compound, symmetry, case, theory, remark, net magnetization [μB per atom], experiment
S2Se2VW, #156, +2.4% (0001) biaxial strain, rev-vdW-DF2, -, 0.13, -
L12 CuNi3, -, at p = 8 GPa, DFT-LDA, doubtful, 0.32, -
AlFeO3, #148, -, r²SCAN, -, 0.00, "AlFeO3 (orthorhombic, Pna21): saturation moment per atom = 0.08 μB (powder, approximate, spontaneous magnetization per Fe)"
O3-CrNaO2, #166, -3% uniaxial deformation along [1-100], GGA-PBE, not the ground state, 0.75, -
CoCu, #187, -, GGA-PBEsol, -, 0.83, -
MnAu2Al, Fm-3m, -, GGA-PBEsol, -, 0.96, saturation moment per atom = 0.775 μB
EuO2Sr, #10, +3.6% uniaxial deformation along [001], GGA-PBE, -, 1.75, -
Fe2Co2PtNi3, Pmm2, -1.6% uniaxial strain along [100], GGA-PBE, -, 1.42, -